formula  symmetry  case  functional  remark  result
Al<sub>3</sub>O<sub>3</sub>N  R-3m  H at an interstitial site  HSE06  -  transition level above valence band (+1/-1) 3.51 eV; transition level below conduction band (+1/-1) 2.34 eV
YTaS<sub>4</sub>  C2/c  -  HSE06  -  theoretical layer band gap 2.53 eV
Ba<sub>2</sub>GeSe<sub>2</sub>S<sub>2</sub>  P2<sub>1</sub>/m  (10-1) facet, outermost layer Ba, subsurface S, from the bulk band edges  HSE06  -  electron affinity 1.8 eV
beta-AgGaO<sub>2</sub>  -  (110) facet, outermost layer Ag, subsurface Ag and O, from the bulk band edges  HSE06  -  electron affinity 4.5 eV
Zr3SiC  Cmcm  (001) surface, ending in ZrSi over Zr  r2SCAN  -  work function 3.7 eV
KGdS2  R-3m  (10-11) surface, ending in half a plane of K over S, from the bulk band edges  r²SCAN+rVV10  -  electron affinity 2.1 eV
Ca3Ga2P4  C2/c  Mg on Ga's site  r²SCAN with HSE06 band edges  -  transition level above valence band (0/-1) 0.01 eV; transition level below conduction band (0/-1) 1.67 eV
triclinic Mg<sub>2</sub>B<sub>2</sub>O<sub>5</sub>  -  Mg monovacancy, Wyck. 2i, x/a = 0.27, y/b = 0.63, z/c = 0.9  r²SCAN with HSE06 band edges  further charges may be stable  transition level above valence band (-1/-2) 2.65 eV; transition level below conduction band (-1/-2) 4.52 eV
RbMg(CO<sub>3</sub>)F  P-62m  (11-20) facet, outermost layer 2 Rb, subsurface 2 O and, on the other side, outermost layer MgF, subsurface Mg<sub>2</sub>OF<sub>2</sub>  r2SCAN  -  mean surface energy 0.55 J/m²; mean tensile surface stress averaged over directions 1.2 N/m
Ca5Zn4  C2/m  (100) surface, ending in Ca over Ca and Zn  r2SCAN  -  tensile surface stress averaged over directions 0.5 N/m
2H-MoS2  P63/mmc  Ir on Mo's site  HSE06  -  transition level above valence band (+1/0) 0.50 eV; transition level below conduction band (+1/0) 0.96 eV; transition level above valence band (0/-1) 0.87 eV; transition level below conduction band (0/-1) 0.58 eV
HfCoGa  P-62m  (10-10) facet, outermost layer half a plane of HfCoGa, subsurface Ga  r2SCAN  -  surface energy 2.2 J/m²